Computed values

[PBEsol] Pt2RuNb (space group P4/mmm), iridium-on-ruthenium substitution (Ir_Ru), 1-in-8 replacement: a = 3.851 Å, unit-cell edge length c = 4.026 Å, doped-site bond distance d_avg, averaged over the 12 nearest neighbours = 2.774 Å, relative change in volume per atom = 0.203 %
[r2SCAN] In2CuAsSe2 (space group I-4m2), antimony-on-selenium substitution (Sb_Se), 1-in-10 replacement: a = 4.220 Å, unit-cell edge length c = 17.70 Å, doped-site bond distance d_avg, averaged over the 4 nearest neighbours = 2.655 Å, relative change in volume per atom = 1.401 %